| crystal | space group | case | theory | remark | result |
|---|---|---|---|---|---|
| aqueous [Ru(NH3)5(H2O)2]⁴⁺ | - | capped trigonal prismatic, singlet | ωB97M-V/SMD//B3LYP-D4 with no outer waters | - | intrinsic atomic orbital charge on Ru 1.38 e; mean intrinsic atomic orbital charge per ammonia ligand 0.43 e; mean intrinsic atomic orbital charge per water ligand 0.24 e; intrinsic atomic orbital charge on the most positive H 0.462 e |
| aluminium nitride | - | nearest-neighbor Hf$_{\mathrm{Al}}$–Zr$_{\mathrm{Al}}$ pair, charge +1, spin 1/2, about C1 symmetry, nucleus: N with 2 Al at 1.85 to 1.87 Å, 1 Hf at 2.04 Å and 1 Zr at 2.08 Å, 2.08 Å from the atom with the most spin | HSE06 | - | isotropic ¹⁴N hyperfine coupling a -0.44 MHz; axial ¹⁴N hyperfine coupling b (A∥ = a + 2b) 2.53 MHz; quadrupole coupling eQVzz/h of ¹⁴N 0.90 MHz; field-gradient asymmetry η 0.27; net spin on the atom (in its Voronoi cell) 0.067 electrons; net p spin on the atom (in its PAW sphere) 0.014 electrons |
| gaseous MoCl3(NEtMe) | - | name: trichloro(ethylmethylamido)molybdenum | binary-encounter-Bethe (BEB) theory on G0W0 levels//ωB97X-D3(BJ) | not checked against measurements | total electron-impact ionization cross section at 70 eV 26.8 Å²; total electron-impact ionization cross section at 100 eV 25.8 Å²; total electron-impact ionization cross section at 200 eV 20.2 Å²; total electron-impact ionization cross section at 500 eV 11.7 Å²; total electron-impact ionization cross section at 1000 eV 7.06 Å² |
| gaseous TiCl3(StBu) | - | name: (tert-butanethiolato)trichlorotitanium | binary-encounter-Bethe (BEB) theory on G0W0 levels//ωB97X-D3(BJ) | not checked against measurements | total electron-impact ionization cross section at 70 eV 28.9 Å²; total electron-impact ionization cross section at 100 eV 27.8 Å²; total electron-impact ionization cross section at 200 eV 21.6 Å²; total electron-impact ionization cross section at 500 eV 12.5 Å²; total electron-impact ionization cross section at 1000 eV 7.52 Å² |
| thermal ALD of NiSi on Ni/Si-terminated NiSi(010) (axes b < a < c) from Ni(iPr-amd)2, then SiH3CH3 | - | doses: 10 Pa for 2 s then 100 Pa for 10 s, with 5 s purges, iPr-amd: N,N'-diisopropylacetamidinate | a mean-field microkinetic model on RPBE//rev-vdW-DF2 (worse than guessing on published processes) | this model missed its lab check; may include a sideways shift of the top layer, which this method favours; growth from the precursor alone may be false; the precursor already loosens a ligand as it lands; the model has no sink for the precursor's carbon, so any that stays limits growth; saturation is unsure, as dense layers rebuild the surface; no growth of NiSi; that may be false, as this functional puts deposition too far uphill | net Ni growth per cycle (300 °C) 0.00 atoms/nm²; net Si growth per cycle (300 °C) 0.00 atoms/nm²; net Ni growth per cycle (400 °C) 0.00 atoms/nm²; net Si growth per cycle (400 °C) 0.00 atoms/nm² |
| cubic rhodium aluminide | Pm$\bar{3}$m | vacancy-mediated Co diffusion, at a Rh lattice site with a paired Rh vacancy, rich limits bounded by the pure elements or by spontaneously forming vacancies, no competing compounds included | RPBE on r²SCAN geometries | the same calculation in r2SCAN missed its lab check; an upper bound; diffusion in real samples may be far faster | activation energy of diffusion with equilibrium vacancies (Rh-rich) 4.74 eV; activation energy of diffusion with equilibrium vacancies (Al-rich) 3.15 eV |
| monoclinic Al$_{7}$BN$_{8}$ | Cm | Ag$_{\mathrm{i}}$, ordered phase of the alloy | HSE06 | a lower state may be missing; this method missed its lab check on levels | zero phonon line (hole capture at charge 0) 3.54 eV; relaxation energy (hole capture at charge 0) 1.41 eV; mean phonon energy (hole capture at charge 0) 79 meV; lower bound on the Huang Rhys factor (hole capture at charge 0) 17.8; classical barrier to nonradiative capture (hole capture at charge 0) 0.80 eV; emission peak if radiative (hole capture at charge 0) 2.13 eV |
| gas-phase reaction Cu(C5Me5) → Cu + C5Me5 | - | - | a collision-limit estimate on ωB97M(2)//PBE0-D3(BJ) | not checked against measurements | log10 of an upper bound on the high-pressure rate constant in s⁻¹ (200 °C) -6.4; log10 of an upper bound on the high-pressure rate constant in s⁻¹ (300 °C) -2.4; log10 of an upper bound on the high-pressure rate constant in s⁻¹ (400 °C) 0.4 |
| parallel WSi$_{2}$N$_{4}$ bilayer with the top layer displaced halfway from AbBcBbA BcCaCcB to AbBcBbA CaAbAaC registry | - | biaxial strain ε = -4%, site order: bottom to top, uppercase = anion | rev-vdW-DF2 | not checked against measurements | energy relative to AbBcBbA BcCaCcB stacking 8.43 meV per unit cell; interlayer spacing between the facing atomic planes 3.058 Å |
| extra Bi atom in porous OSG (SiCOH) with CH3:Si = 2:3 | - | mean of per-cell minimum-energy sites | r2SCAN | not checked against measurements; the glass is a bond-switching model | transition level above valence band (+2/+1) 0.79 eV; transition level above valence band (+1/0) 2.36 eV; transition level above valence band (0/-1) 5.04 eV |
| luzonite Ga$_{3}$AlAs$_{4}$ | - | N$_{\mathrm{i}}$, ordered phase of the alloy | r²SCAN with HSE06 band edges | a lower state may be missing | lowest stable charge -1 e |
| In-Ga-O in the amorphous phase (In:Ga at. ratio 3:1) | - | In atom (neighbours O at 2.09, 2.14, 2.14, 2.18, 2.19 and 2.47 Å; nearest metal In at 3.24 Å; 4.74 Å from the defect) at an O vacancy with one H 3.4 Å away (charge 0; as H on metal; the missing O was bonded to 2 In and 1 Ga; the metals nearest to the vacant site are In at 2.0 Å, In at 2.1 Å, In at 3.4 Å, In at 3.5 Å and In at 3.7 Å) | LAK on r²SCAN geometries | not checked against measurements; a learned potential made the glass; the isotropic part lacks core polarization; this form is never the stable one in HSE06 | isotropic ¹¹⁵In hyperfine coupling 52.1 MHz; principal ¹¹⁵In hyperfine value (smallest in size) 48.9 MHz; principal ¹¹⁵In hyperfine value (middle in size) 49.6 MHz; principal ¹¹⁵In hyperfine value (largest in size) 57.9 MHz |
| surface-fluorinated β-Ga$_{2}$O$_{3}$(010), 11.6 F nm⁻² | - | ligand transfer F* + B(CH3)3 → CH3* + BF(CH3)2, which hands CH3 to a top Ga atom (originally bonded to 3 F and 2 O), 1.37 nm² slab cell | r²SCAN+rVV10 | not checked against measurements; the surface is metastable, as it has a lower form | adsorption energy before reaction (negative if bound) -0.62 eV; reaction energy (from the separated reactants to the separated products) -0.52 eV; reaction energy (from the separated reactants to the adsorbed products, before desorption) -1.72 eV; desorption energy of the gaseous product 1.20 eV |
| bare NiAl(110) | - | ordered monolayer of the carboxylic acid C7H5F9O2 (R-COOH → RCOO* + ½ H2, R = 1H,1H,2H,2H-perfluorohexyl) | optB88-vdW on rev-vdW-DF2 geometries | not checked against measurements; a small difference, which magnifies errors | reaction energy per added molecule (on going from 2.47 to 2.89 per nm², negative if favourable) -2.9 eV; reaction energy per added molecule (on going from 2.89 to 3.46 per nm², negative if favourable) -1.7 eV |
| TaN | P-6m2 | Ir on N's site | r2SCAN | - | Bader charge of Ir -1.27 e; magnetic moment of Ir 0 μB; relaxation volume 17.7 Å³; shortest Ir-Ta distance 2.39 Å; shortest Ir-N distance 2.95 Å |
| an N dangling bond (backed by two Si) with added H near the interface of Si3N4 on the polar faces of Al0.25Ga0.75N | - | 2.6 Å into the amorphous Si3N4 from interface 2, the N face, (000-1), of Al0.25Ga0.75N against Si3N4 | HISS | one site in one model; a lower structure may be missing; not checked against measurements | binding energy (positive if bound) relative to a free H atom (Fermi level at mid-gap of Al0.25Ga0.75N) 4.10 eV; binding energy (positive if bound) relative to a free H atom (Fermi level at the CBM of Al0.25Ga0.75N) 2.31 eV |
| gallium monophosphide | - | nearest-neighbor N$_{\mathrm{P}}$–S$_{\mathrm{P}}$ pair, charge 0, spin 1/2, about Cs symmetry, nucleus: S with 4 Ga at 2.40 to 2.59 Å, part of the defect, 2.59 Å from the atom with the most spin | DD-PBE0 on HSE06 geometries | this charge is never the stable one; the isotropic part lacks core polarization | isotropic ³³S hyperfine coupling a 78.0 MHz; axial ³³S hyperfine coupling b (A∥ = a + 2b) 2.19 MHz |
| zinc-blende GeSi | F-43m | Ir on Ge's site | HSE06 | not converged with the cell's size; unreliable, as a larger cell changes the relaxation energy greatly | relaxation energy (hole capture at charge -1) 0.29 eV |
| an extra La atom in amorphous Ru50Zr50 | - | relaxed from the largest voids, mean over sites | RPBE on r²SCAN geometries | the same calculation in r2SCAN missed its lab check; a learned potential made the glass; single hops understate the barrier to diffusion | barrier of the easiest single hop 1.33 eV |
| α-quartz GeO2 | P3121 | Hf on Ge's site, charge +1, spin 1/2, about C1 symmetry, nucleus: O with 2 Ge at 1.75 Å, 2.91 Å from the atom with the most spin | HSE06 | - | principal ¹⁷O hyperfine value (smallest in size) -3.31 MHz; principal ¹⁷O hyperfine value (middle in size) -3.35 MHz; principal ¹⁷O hyperfine value (largest in size) -14.2 MHz; core-polarization part of the isotropic ¹⁷O hyperfine coupling 2.75 MHz |
| ZrSiO4 | I41/amd | F on O's site next to N on O's site, in its lowest form at each charge | HSE06 | the supercell may bias an open shell's anisotropy; not checked against measurements | change in formation energy at a hydrostatic volume change of -1.5% (charge +1, Fermi level at the valence band top) 83 meV; change in formation energy at a hydrostatic volume change of +1.5% (charge +1, Fermi level at the valence band top) -82 meV; change in formation energy at -2% biaxial strain in the (001) plane (charge +1, Fermi level at the valence band top) 144 meV; change in formation energy at +2% biaxial strain in the (001) plane (charge +1, Fermi level at the valence band top) -112 meV; change in formation energy at -1% strain under uniaxial stress along [100] in the most favourable orientation (charge +1, Fermi level at the valence band top) -26 meV; change in formation energy at +1% strain under uniaxial stress along [100] in the most favourable orientation (charge +1, Fermi level at the valence band top) -90 meV |
| Ru(C2H4)Cl3 adsorbed on Al/Ru-terminated RuAl(110) | - | - | optB88-vdW//rev-vdW-DF2 | the same calculation in rev-vdW-DF2 missed its lab check | formation energy (against Ru(s), CH4(g), HCl(g) and H2(g)) -1.58 eV |
| wurtzite AlN doped with Hf (6.25% of cation sites), charge-compensated by cation vacancies (2.08% of cation sites) | - | (0001)-oriented film at +3% epitaxial strain, biaxial, one Al$_{44}$Hf$_{3}$N$_{48}$ special quasirandom structure, uniform switching through the hexagonal layered (h-BN-type) phase | r²SCAN+rVV10 | - | mean travel of the anions relative to the cations 1.027 Å; effective charge of an anion over its travel -3.04 e |
| amorphous Si2N2O | - | reaction Si-O + CH3OH → Si-OCH3 + H-O of one molecule with one Si-O bond, mean over 3 typical bonds | rev-vdW-DF2 on r²SCAN+rVV10 geometries | barely checked against measurements; a learned potential made the glass; probably about 0.2 eV too low, to judge by coupled cluster on molecules; at some sites the attacked bond doesn't fully break; at some sites a higher saddle may lie on the way; at some sites it includes the molecule's move from another atom, where it may react more easily | activation barrier (from the molecule's lowest state beside the bond) 2.13 eV |
| monoclinic zirconium oxide | - | nearest-neighbor Cl$_{\mathrm{O}}$–Ga$_{\mathrm{Zr}}$ pair, -2 charge state, on the oxygen site with 3 zirconium neighbors between 2.05 and 2.16 Å | r2SCAN | - | Bader charge of O (one atom 3.8 Å from the defect's centre) -1.30 e; Bader charge of O (one atom 3.9 Å from the defect's centre) -1.36 e; Bader charge of Zr (one atom 4.4 Å from the defect's centre) 2.67 e; Bader charge of Zr (one atom 5.0 Å from the defect's centre) 2.65 e |
| single layer of WS$_{2}$ | - | recoil ejection of S from the surface, kicked atom S, the highest in the slab, with 3 S-W bonds to the surface, launched at 50° to the outward surface normal, azimuth random among open directions, cell area 1.39 nm², 0 K | r2SCAN | on a coarse k-mesh that may miss the band edges | calculated band gap of the slab (before the kick) 2.55 eV |
| initially unpassivated GaAs(110) with fluorine adsorbed to an areal density of 3.0 atoms/nm² | - | removal of one surface atom as AsF3(g), 1.35 nm² slab cell | RPBE//r²SCAN+rVV10 | not checked against measurements; a rebuilt layer, which a real surface needn't reach; an upper bound | removal energy (at the easiest site found, with any ligands taken from the surface) 3.03 eV |
| interstitial boron at the coincidence interface of NiAl(110) and wurtzite AlN(000$\bar{1}$) with N termination | - | areal solute density 1/0.93 nm⁻², commensurate 8:11 surface cells, θ = 12.4°, ε(AlN) = 3.7%, -2.7% | PBEsol | the same calculation in r2SCAN missed its lab check; an idealized interface, with no sites tried inside the AlN; the fracture surfaces are metastable; the conductor would break within itself first | Rice-Wang change in the work of separation per solute atom (negative if embrittling) (solute on the NiAl fracture surface) -0.29 eV |
| gallium mononitride | - | nearest-neighbor As$_{\mathrm{N}}$–B$_{\mathrm{Ga}}$ pair, net spin moment: 1 μB for charge +1, 0 μB for charge 0 | r2SCAN | such energies were too low in their lab check | vertical emission energy if radiative (electron capture at charge +1) 1.59 eV; vertical photoionization energy (hole release from charge +1) 0.77 eV |
| the reaction Al(CH3CH(CH2)CH3)3Cl* → Al(CH3CH(CH2)CH3)2Cl* + CH3CH(CH2)CH3* on Al-terminated Ni2Al3(10-11) | - | - | rev-vdW-DF2 | this method puts whole depositions too far uphill | reaction energy (each species adsorbed separately) -0.86 eV |
| anion-substituted WZ Al$_{0.67}$Sc$_{0.33}$N ([P] = 2.08% of anions) | - | no applied stress, one quasirandom Al$_{32}$Sc$_{16}$PN$_{47}$ supercell, single-domain homogeneous reversal by way of the h-BN-type structure | PBEsol | the same calculation in r2SCAN+rVV10 missed its lab check; real films switch at far lower fields | intrinsic coercive field from the path's steepest slope (forward) 10.9 MV/cm; intrinsic coercive field from the path's steepest slope (backward) 10.4 MV/cm |
| the reaction Ru(C2H5)Cp(CO)2* → RuCp(CO)2* + C2H5* on Ru(10-15) precovered with 1.8 (Cp) per nm² | - | 1.69 nm² cell | RPBE//rev-vdW-DF2 | the barrier may be far too high, as the path may not begin at the reactant's lowest pose | activation barrier from the adsorbed reactant 1.20 eV; energy of the transition state relative to the gas-phase reactant 0.66 eV |